Computed values

We ran r²SCAN on CdZn2STe2 in Cm and found that its calculated minimum vertical band gap is 1.189 eV.

We ran r²SCAN on In3AlGa2N6 in P31m and found that its calculated minimum vertical band gap is 1.081 eV.

We ran HSE06@PBE on NaLi$_{5}$P$_{2}$ in P3m1 (-2% isotropic strain within the (0001) plane) and found that its calculated minimum vertical band gap is 2.243 eV.

Experimentally, CdS (hexagonal, P63mc) at ambient pressure has a band gap of 2.42 eV. We ran r²SCAN on rock-salt CdS in Fm-3m (at 3 GPa) and found that its calculated minimum vertical band gap is 2.246 eV.

In experiments on unstrained AlP (zincblende, F-43m), the smallest direct gap is 3.62 eV (298 K). We ran PBEsol+D3(BJ) on zinc-blende AlP in F-43m (+0.8% biaxial strain in the (001) plane) and found that its calculated minimum vertical band gap is 3.238 eV.

In the lab, GeSe2 (P21/c) shows a band gap of 2.5 eV (crystalline). When GeSe$_{2}$ in I$\bar{4}$2d is calculated with HSE06, the calculated minimum vertical band gap is 2.600 eV.

When KCuTiN2 in P-4m2 (+0.5% biaxial strain in the (001) plane) is calculated with GW (G₀W₀@LDA), the calculated minimum vertical band gap is 2.099 eV.

When KLiTe in P4/nmm (-1% biaxial strain in the (001) plane) is calculated with PBE, the calculated minimum vertical band gap is 2.449 eV.

When LiHNb$_{2}$O$_{6}$ in R3 (pressure: 6 GPa) is calculated with GW (G₀W₀@PBE), the calculated minimum vertical band gap is 4.448 eV.

When In$_{2}$Al$_{2}$S$_{5}$O in C2 is calculated with HSE06@PBE, the calculated minimum vertical band gap is 1.705 eV.

We ran LDA on LaYO$_{3}$ in P3m1 (uniaxial strain ∥ [1$\bar{1}$00]: +2.4%, transverse dimensions constant) and found that its calculated minimum vertical band gap is 4.247 eV.

Experimentally, AlSb (zincblende, F-43m) has a smallest direct gap of 2.3 eV (0 K, at zone centre). When wurtzite AlSb is calculated with PBE, the calculated minimum vertical band gap is 0.960 eV.